First-principles data

aminated monoclinic HfO2(001), with 3.8 bridging NH2 and 3.8 bridging OH per nm², after adsorbing 7.6 HCl per nm², 1.05 nm² cell by r2SCAN+rVV10 (remark: a rebuilt layer, which a real surface needn't reach; the starting surface has a lower form) => energy of the highest occupied electronic state in the slab's upper half, with the vacuum level at zero -6.60 eV, lowest unoccupied state in the upper half of the slab, referenced to the vacuum level -2.28 eV
fluorinated MgO(111), with 13.1 bridging F per nm², after replacing 3.3 O per nm² by 2 F each, 0.92 nm² cell by r2SCAN+rVV10 (remark: a rebuilt layer, which a real surface needn't reach) => energy of the highest occupied electronic state in the slab's upper half, with the vacuum level at zero -7.84 eV, lowest unoccupied state in the upper half of the slab, referenced to the vacuum level -2.00 eV
initially adsorbate-free β-Ga2O3(010) surface in a rearranged configuration, carrying adsorbed H at 14.6/nm², 1.37 nm² cell by HSE06//r2SCAN+rVV10 (remark: a rebuilt layer, which a real surface needn't reach) => energy of the highest occupied electronic state in the slab's upper half, with the vacuum level at zero -7.27 eV, lowest unoccupied state in the upper half of the slab, referenced to the vacuum level -1.52 eV
initially clean, siloxane-capped alpha-quartz SiO2(0001) after adsorption of 4.9 × 10¹⁴ HCl molecules/cm², 1.44 nm² cell by r2SCAN+rVV10 (remark: a rebuilt layer, which a real surface needn't reach) => energy of the highest occupied electronic state in the slab's upper half, with the vacuum level at zero -8.12 eV, lowest unoccupied state in the upper half of the slab, referenced to the vacuum level -1.58 eV
initially bare Si0.5Ge0.5(100), with buckled dimers (p(2×2)), after adsorbing 6.5 F per nm², 1.23 nm² cell by r2SCAN+rVV10 (remark: a rebuilt layer, which a real surface needn't reach; one random arrangement of the alloy; this method missed its lab check on level shifts) => energy of the highest occupied electronic state in the slab's upper half, with the vacuum level at zero -5.95 eV, lowest unoccupied state in the upper half of the slab, referenced to the vacuum level -5.20 eV
slab of GaN(0001) passivated with OH on ¾ of its uppermost Ga atoms and H2O on the remaining ¼, after one-for-one replacement of OH by Br to a coverage of 5.7 Br/nm², 1.05 nm² cell by r2SCAN+rVV10 (remark: a rebuilt layer, which a real surface needn't reach; the polar slab has an unscreened field; the starting surface has a lower form) => energy of the highest occupied electronic state in the slab's upper half, with the vacuum level at zero -6.87 eV, lowest unoccupied state in the upper half of the slab, referenced to the vacuum level -3.77 eV
Si(110) capped by a monolayer of H, one on each topmost Si, 1.25 nm² cell by r2SCAN+rVV10 => energy of the highest occupied electronic state in the slab's upper half, with the vacuum level at zero -4.82 eV, lowest unoccupied state in the upper half of the slab, referenced to the vacuum level -3.59 eV
AlN(10-10), with one OH on each top Al and one H on each top N, after adsorbing 4.3 HF per nm², 0.93 nm² cell by r2SCAN+rVV10 (remark: a rebuilt layer, which a real surface needn't reach; the starting surface has a lower form) => energy of the highest occupied electronic state in the slab's upper half, with the vacuum level at zero -5.22 eV, lowest unoccupied state in the upper half of the slab, referenced to the vacuum level -0.91 eV
initially bare a-InGaZnO4 after replacement of 6.0 O/nm² with Cl (2 Cl per O replaced), 1.16 nm² cell by r2SCAN+rVV10 (remark: a rebuilt layer, which a real surface needn't reach; one patch of a glass that a learned potential made) => energy of the highest occupied electronic state in the slab's upper half, with the vacuum level at zero -8.14 eV, lowest unoccupied state in the upper half of the slab, referenced to the vacuum level -5.31 eV
initially clean GaAs(110) with 0.7 adsorbed HF molecules per nm², 1.35 nm² cell by r2SCAN+rVV10 (remark: this method missed its lab check on level shifts) => energy of the highest occupied electronic state in the slab's upper half, with the vacuum level at zero -5.38 eV, lowest unoccupied state in the upper half of the slab, referenced to the vacuum level -4.23 eV
initially bare amorphous Al2O3, after replacing 2.7 O per nm² by 2 F each, 1.11 nm² cell by r2SCAN+rVV10 (remark: a rebuilt layer, which a real surface needn't reach; one patch of a glass that a learned potential made; the slab may be too thin) => energy of the highest occupied electronic state in the slab's upper half, with the vacuum level at zero -8.63 eV, lowest unoccupied state in the upper half of the slab, referenced to the vacuum level -3.98 eV
previously adsorbate-free (110) face of rutile-structure TiO2 loaded with 0.9 HCl per square nanometer, 1.15 nm² cell by r2SCAN+rVV10 (remark: sensitive to the slab's thickness) => energy of the highest occupied electronic state in the slab's upper half, with the vacuum level at zero -8.03 eV, lowest unoccupied state in the upper half of the slab, referenced to the vacuum level -5.37 eV
initially clean β-Si3N4(10-10) with 2.3 N/nm² replaced by Cl (3 Cl per N), 1.32 nm² cell by HSE06//r2SCAN+rVV10 (remark: a rebuilt layer, which a real surface needn't reach) => energy of the highest occupied electronic state in the slab's upper half, with the vacuum level at zero -6.74 eV, lowest unoccupied state in the upper half of the slab, referenced to the vacuum level -1.83 eV
OH-covered m-ZrO2(-111) with 4.5 nm⁻² bridge-bonded OH, after one-for-one Cl-for-OH exchange of 1.5 OH nm⁻², 1.33 nm² cell by r2SCAN+rVV10 => energy of the highest occupied electronic state in the slab's upper half, with the vacuum level at zero -7.00 eV, lowest unoccupied state in the upper half of the slab, referenced to the vacuum level -2.71 eV
previously adsorbate-free (110) face of rutile-structure SnO2 loaded with 3.1 HCl per square nanometer, 1.29 nm² cell by r2SCAN+rVV10 (remark: sensitive to the slab's thickness) => energy of the highest occupied electronic state in the slab's upper half, with the vacuum level at zero -7.95 eV, lowest unoccupied state in the upper half of the slab, referenced to the vacuum level -5.69 eV